DFT results

Zr4Ir3Pt (space group Pm) | DFT-r2SCAN | main component Vzz of the EFG tensor at Pt: 15.7 ×10²¹ V/m² | (Vxx − Vyy)/Vzz at the Pt site: 0.71
C-type lutetium pyrosilicate, p-type conduction | HSE06 + SOC | 900 K Seebeck coefficient when doped to 1e+18 carriers per cubic centimeter: 852 uV/K | 900 K Seebeck coefficient when doped to 1e+19 carriers per cubic centimeter: 654 uV/K | 900 K Seebeck coefficient when doped to 1e+20 carriers per cubic centimeter: 456 uV/K | 900 K Seebeck coefficient when doped to 1e+21 carriers per cubic centimeter: 262 uV/K
MnCo5 (space group P-62m) | DFT-r2SCAN (remark: has imaginary modes; without LO-TO splitting) | highest Γ-point phonon frequency: 274 cm^-1
Ba2O (space group P4/nmm) | r2SCAN+rVV10 | magnetic moment per atom: 0.0 Bohr magnetons per atom